## hydroxylated α-Al2O3(0001), with 15.3 bridging OH per nm², surface Al atom (bonded to 5 O, and to S of the adsorbate; 0.8 Å below the adsorbate-free surface's top heavy atom) beside the adsorbed product of the step OH* + EtSH → SEt* + H2O, coverage 0.73 per nm²
PBEsol ΔSCF on r2SCAN+rVV10 geometries results
remark: its lab check passed, but had no case like this; the product may have lower forms
binding energy offset of the aluminum 2p3/2 photoemission peak from the substrate's own peak: 0.20 eV